First-principles data

Within PBEsol, the (11-20) surface of IrPd (R-3m) (5.4 Å film) is found to have an average nearest-neighbor distance of 2.554 Å, a distance between the top and bottom atomic planes of the slab of 4.183 Å and a separation of the closest pair of atoms of 2.500 Å.
Within PBEsol, the rutile VO2(001) surface (thickness t = 5.6 Å) is found to have an average nearest-neighbor distance of 1.775 Å, a distance between the top and bottom atomic planes of the slab of 4.413 Å and a separation of the closest pair of atoms of 1.741 Å.